First-principles data

According to r2SCAN+rVV10, Mg2NiO3 in Immm has a mean atomic volume of 9 Å^3/atom.

At the GGA-PBEsol level, NbMo2ZrN4 in P4/mmm, #123 shows a lowest ω_opt(Γ) (< 0 if imaginary) of -235.5 cm^-1.